Computed values

trigonal CsZnInCl$_6$ (space group P312, no. 149) / DFT-LDA / V/N 29.6 Å³/atom
tetragonal Hf$_3$TiRh$_2$ (space group P4mm, no. 99), biaxial ε$_∥$ = -0.75%, (001) plane / SCAN / V/N 17.2 Å³/atom
tetragonal cadmium aluminate (space group P$\bar{4}$2m, no. 111) / DFT (PBEsol) / V/N 13.1 Å³/atom
trigonal Mg$_2$LaS$_3$ (space group P$\bar{3}$m1, no. 164) / r2SCAN meta-GGA / ρ$_{calc}$ 3.875 g/cm^3 / mean distance to the closest neighbouring atom 2.676 Å / cell parameter a 3.792 Å / c-axis lattice parameter 9.762 Å / average distance from the Mg site to its 6 nearest neighbors 2.632 Å
cubic MgScCuSn (space group F$\bar{4}$3m, no. 216), with the lattice vectors of MgScPdSn / HSE06 hybrid DFT (remark: doubtful) / DOS near E$_F$ (about ±0.2 eV) 0.338 states/eV per atom / mean Fermi velocity ⟨v$_F$⟩ 4.772 10⁵ m/s
1T-vanadium diselenide (space group P$\bar{3}$m1, no. 164), biaxial ε$_∥$ = -1.6%, (0001) plane / r2SCAN+D3(BJ)+SOC / magnetization M 0.36 μ_B/atom
rhombohedral Na$_2$SrGeCl$_6$ (space group R3, no. 146), with the lattice vectors of Ag$_2$SrGeCl$_6$ / GW (G0W0 from HSE06) / theoretical bandgap energy 6.50 eV
monoclinic methane (space group C2/c, no. 15), at 8 GPa / DD-r2SCANH / theoretical bandgap energy 12.19 eV
orthorhombic WRu$_3$N$_4$ (space group Pmm2, no. 25) / LDA+SOC / DOS near E$_F$ (about ±0.2 eV) 0.635 states/eV per atom
rhombohedral Ba$_2$AuCu (space group R3m, no. 160), uniaxial [1$\bar{1}$00] strain of +2.4% / TM / DOS near E$_F$ (about ±0.2 eV) 0.707 states/eV per atom / mean Fermi velocity ⟨v$_F$⟩ 3.374 10⁵ m/s
tetragonal MgHgZn$_2$Se$_4$ (space group P$\bar{4}$m2, no. 115), biaxial ε$_∥$ = -3%, (001) plane / HSE06 hybrid DFT / theoretical bandgap energy 1.64 eV
monoclinic SrAuO$_2$ (space group C2/m, no. 12) / DFT-LDA / V/N 15.1 Å³/atom